First-principles data

| formula | theory | remark | refractive index at 633 nm |
|---|---|---|---|
| amorphous 72.2ZnO–11.1Ga$_{2}$O$_{3}$–16.7GeO$_{2}$ (mol%) | r2SCAN with HSE06's shift | a learned potential made the glass | 1.939 |